formula	space group	theory	remark	DOS within ~0.4 eV of E$_F$ [states/eV per atom]
PdSn2	Fm-3m	vdW-DF3-opt1	doubtful	0.398